Computed values

Mo + Hf system (two neutral atoms in free space), lowest state found, impact parameter b = 0, vs. Ecm / scalar-relativistic r²SCAN (remark: not checked against measurements) / distance of closest approach r0 at E = 300 eV 0.930 Å / distance of closest approach r0 at E = 1000 eV 0.702 Å / distance of closest approach r0 at E = 3000 eV 0.519 Å
O + I system (two neutral atoms in free space), lowest state found, impact parameter b = 0, vs. Ecm / scalar-relativistic MP2 (remark: not checked against measurements) / distance of closest approach r0 at E = 1000 eV 0.4746 Å / distance of closest approach r0 at E = 3000 eV 0.3073 Å
Li + Lu system (two neutral atoms in free space), lowest state found, impact parameter b = 0, vs. Ecm / scalar-relativistic CCSD(T) (remark: not checked against measurements) / distance of closest approach r0 at E = 1000 eV 0.3434 Å / distance of closest approach r0 at E = 3000 eV 0.2167 Å
Rb + Tl system (two neutral atoms in free space), lowest state found, impact parameter b = 0, vs. Ecm / scalar-relativistic r²SCAN (remark: not checked against measurements) / distance of closest approach r0 at E = 300 eV 0.976 Å / distance of closest approach r0 at E = 1000 eV 0.724 Å / distance of closest approach r0 at E = 3000 eV 0.525 Å
Mg + Pb system (two neutral atoms in free space), lowest state found, impact parameter b = 0, vs. Ecm / scalar-relativistic CCSD(T) (remark: not checked against measurements; lacks spin-orbit coupling, which matters here) / distance of closest approach r0 at E = 1 eV 2.145 Å / distance of closest approach r0 at E = 3 eV 1.955 Å / distance of closest approach r0 at E = 10 eV 1.660 Å / distance of closest approach r0 at E = 30 eV 1.361 Å / distance of closest approach r0 at E = 100 eV 1.061 Å
As + In system (two neutral atoms in free space), lowest state found, impact parameter b = 0, vs. Ecm / scalar-relativistic r²SCAN (remark: not checked against measurements) / distance of closest approach r0 at E = 1 eV 1.958 Å / distance of closest approach r0 at E = 3 eV 1.832 Å / distance of closest approach r0 at E = 10 eV 1.624 Å / distance of closest approach r0 at E = 30 eV 1.389 Å / distance of closest approach r0 at E = 100 eV 1.122 Å / distance of closest approach r0 at E = 300 eV 0.895 Å
Tc + Rh system (two neutral atoms in free space), lowest state found, impact parameter b = 0, vs. Ecm / scalar-relativistic LDA (remark: not checked against measurements) / distance of closest approach r0 at E = 1 eV 1.614 Å / distance of closest approach r0 at E = 3 eV 1.569 Å / distance of closest approach r0 at E = 10 eV 1.471 Å / distance of closest approach r0 at E = 30 eV 1.323 Å / distance of closest approach r0 at E = 100 eV 1.114 Å / distance of closest approach r0 at E = 300 eV 0.906 Å
Nb + La system (two neutral atoms in free space), lowest state found, impact parameter b = 0, vs. Ecm / scalar-relativistic Hartree-Fock (remark: not checked against measurements) / distance of closest approach r0 at E = 3000 eV 0.511 Å
Co + Se system (two neutral atoms in free space), lowest state found, impact parameter b = 0, vs. Ecm / scalar-relativistic PBE0 (remark: not checked against measurements) / distance of closest approach r0 at E = 1 eV 1.644 Å / distance of closest approach r0 at E = 3 eV 1.576 Å / distance of closest approach r0 at E = 10 eV 1.433 Å / distance of closest approach r0 at E = 30 eV 1.240 Å / distance of closest approach r0 at E = 100 eV 0.999 Å / distance of closest approach r0 at E = 300 eV 0.788 Å
F + W system (two neutral atoms in free space), lowest state found, impact parameter b = 0, vs. Ecm / scalar-relativistic Hartree-Fock (remark: not checked against measurements) / distance of closest approach r0 at E = 300 eV 0.696 Å / distance of closest approach r0 at E = 1000 eV 0.4952 Å / distance of closest approach r0 at E = 3000 eV 0.3382 Å
F + Zn system (two neutral atoms in free space), lowest state found, impact parameter b = 0, vs. Ecm / scalar-relativistic r²SCAN (remark: not checked against measurements) / distance of closest approach r0 at E = 1000 eV 0.403 Å / distance of closest approach r0 at E = 3000 eV 0.2607 Å
Ag + Bi system (two neutral atoms in free space), lowest state found, impact parameter b = 0, vs. Ecm / scalar-relativistic LDA (remark: not checked against measurements; lacks spin-orbit coupling, which matters here) / distance of closest approach r0 at E = 1 eV 2.019 Å / distance of closest approach r0 at E = 3 eV 1.927 Å / distance of closest approach r0 at E = 10 eV 1.753 Å / distance of closest approach r0 at E = 30 eV 1.539 Å / distance of closest approach r0 at E = 100 eV 1.274 Å
Mn + La system (two neutral atoms in free space), lowest state found, impact parameter b = 0, vs. Ecm / scalar-relativistic r²SCAN (remark: not checked against measurements; r2SCAN's free La atom has a configuration that isn't the lowest in CCSD(T)) / distance of closest approach r0 at E = 1 eV 1.719 Å / distance of closest approach r0 at E = 3 eV 1.640 Å / distance of closest approach r0 at E = 10 eV 1.485 Å / distance of closest approach r0 at E = 30 eV 1.295 Å / distance of closest approach r0 at E = 100 eV 1.060 Å
Ca + Ba system (two neutral atoms in free space), lowest state found, impact parameter b = 0, vs. Ecm / scalar-relativistic LDA (remark: not checked against measurements) / distance of closest approach r0 at E = 3000 eV 0.4211 Å
pair of neutral Ga atoms in vacuum, lowest state found, impact parameter b = 0, vs. Ecm / scalar-relativistic LDA (remark: not checked against measurements) / distance of closest approach r0 at E = 1000 eV 0.567 Å / distance of closest approach r0 at E = 3000 eV 0.3959 Å
Ni + Sb system (two neutral atoms in free space), lowest state found, impact parameter b = 0, vs. Ecm / scalar-relativistic PBE0 (remark: not checked against measurements) / distance of closest approach r0 at E = 1000 eV 0.623 Å / distance of closest approach r0 at E = 3000 eV 0.4496 Å